Calculated properties

With PBEsol, we obtain for Ir2La5Zn5 (space group C2/m, No. 12) a volume of 23.8 Å³/atom.

Calculations on a (110)-oriented surface of BeH2 (space group I-42d, No. 122) (8.3 Å thick film) with r2SCAN+rVV10 yield a calculated band-gap energy of 4.49 eV.

Calculations on La3Cu4Al2In2 (space group Fmm2) with PET-OMat-S (machine-learned potential) yield a volume of 22.0 Å³/atom.

With LDA, we obtain for a (100)-oriented surface of CV3 (space group Pmmn, No. 59) (10.4 Å thick film) a DOS within ~0.2 eV of EF of 1.165 states/eV per atom.